Simulation summary

Pb$_{4}$MgS$_{3}$Se$_{2}$ (I4mm); GGA-PBEsol; ΔH$_{f}$: -0.67 eV per atom
MgNi$_{2}$In (P6$_{3}$/mmc); r2SCAN+rVV10; ΔH$_{f}$: -0.14 eV per atom
NiPd5GeSi2 (Amm2); GGA-PBEsol; density ρ: 9.684 g cm⁻³; average nearest-neighbor distance: 2.404 Å; lattice constant a: 3.460 Å; cell length b: 11.25 Å; unit-cell parameter c: 6.337 Å; ⟨d$_{NN}$⟩ (Ni site, 4-fold coordination): 2.346 Å
Ta$_{6}$Zn$_{2}$GaAl$_{3}$ (C2); GGA-PBEsol; mean density of states in a window of roughly ±0.4 eV centred on E$_{F}$: 0.423 states/eV per atom; maximum zone-centre phonon frequency ω$_{max}$ of the modelled cell: 378.1 cm^-1; excess enthalpy over a mechanical mixture of Amm2 Ta$_{2}$ZnAl and Amm2 Ta$_{2}$GaAl: -10.04 meV per atom